P-doped Si(001) in Sb ambient (Δμ_Sb = −0.55 eV) / DFT (r2SCAN) / surface energy: 0.883 J/m² / clearing potential: -1.07 eV / distance to a phase boundary: 0.52 eV